Simulation summary

| Formula | Symmetry | Theory | Remark | Lowest optical phonon at the zone centre (negative if imaginary) [cm⁻¹] |
|---|---|---|---|---|
| Ag3Zn2F8 | C2/m, No. 12 | PET-MAD-S 1.6 (machine-learned potential) | - | -51.00 |
| AuAg5Zn6 | C2/m | PET-MAD-S 1.6 (machine-learned potential) | doubtful | 22.28 |
| Zr2CoSi | Pmc21, No. 26 | PBEsol | - | 74.43 |
| Sc2RuCo | P4/mmm, No. 123 | PBEsol | - | 148.4 |
| V4W3 | I4/mmm, No. 139 | PBEsol | - | 54.88 |
| Pt7Au2 | P-31m | PBEsol | - | 66.81 |
| TiAu2Cu | P4/mmm, No. 123 | PBEsol | - | 83.15 |
| Cu4Al3 | R3m, No. 160 | EAM (force field) | - | 59.12 |
| TiNbMoCo | Imm2, No. 44 | PET-OMat-S (machine-learned potential) | - | 133.8 |
| Sb2SeTe2 | P21/m | rVV10 | - | 36.69 |
| MoMnFeGa | F-43m, No. 216 | r2SCAN | - | 174.8 |
| Pb6S5Te | C2/m, No. 12 | PBEsol | - | 16.49 |
| SrCaSb | I4/mmm, No. 139 | PBEsol | - | 64.12 |
| SrLa2Ag | P4mm, No. 99 | PBEsol | - | 50.71 |
| Pt3Ag2 | R-3m, No. 166 | PBEsol | - | 37.61 |
| VSnS4 | P21/c, No. 14 | PET-OMat-S (machine-learned potential) | - | -28.26 |